Simulation summary

crystal; method; remark; reaction energy (each species adsorbed separately) [eV]
reaction NH3* + I* → NH2* + HI* on Si-terminated tetragonal MoSi2(112); RPBE//rev-vdW-DF2; not checked against measurements; 1.24
conversion of the ring species cyclo[CH2CH2CH2CH2CH]* to cyclo[CH2CH2CH2CHCH]* with release of H* onto Mo(110); r²SCAN+rVV10//rev-vdW-DF2; not checked against measurements; -0.69